Calculated properties

| Formula | Space group | Method | Result |
|---|---|---|---|
| Ni<sub>5</sub>CuZn<sub>4</sub> | P4/mmm | r2SCAN | Ni 3d PDOS per atom integrated over occupied states 9.1; mean energy of the filled nickel 3d states measured from the Fermi level -1.78 eV; Cu 3d PDOS per atom integrated over occupied states 9.8; mean energy of the filled copper 3d states measured from the Fermi level -2.86 eV; Zn 3d PDOS per atom integrated over occupied states 10; mean energy of the filled zinc 3d states measured from the Fermi level -7.45 eV |
| Cs2AgFeBr6 | Fm-3m | HSE06 | calculated band gap 1.57 eV |